First-principles data

* hexagonal gallium mononitride, (B_Ga + Zn_Ga) complex, charge 0, spin 1/2, about C1 symmetry, nucleus: Ga with 4 N at 1.94 to 1.96 Å, 3.5 Å from the atom with the most spin: HSE (remark: the isotropic part lacks core polarization) ⁶⁹Ga isotropic hyperfine coupling -9.71 MHz, axial hyperfine coupling constant b of ⁶⁹Ga (with A∥ = a + 2b) 0.48 MHz
* beta-gallium sesquioxide, (Hf_Ga + Mg_Ga) complex, charge +1, spin 1/2, on the Ga site with 6 O at a mean 2.00 Å and the Ga site with 6 O at a mean 2.00 Å, about C1 symmetry, nucleus: Ga with 4 O at 1.81 to 1.92 Å, 1.92 Å from the atom with the most spin: r²SCAN on HSE06 geometries (remark: the isotropic part lacks core polarization; in a test radical the isotropic part was over 25% off the all-electron value) ⁶⁹Ga isotropic hyperfine coupling -75.2 MHz, axial hyperfine coupling constant b of ⁶⁹Ga (with A∥ = a + 2b) 1.84 MHz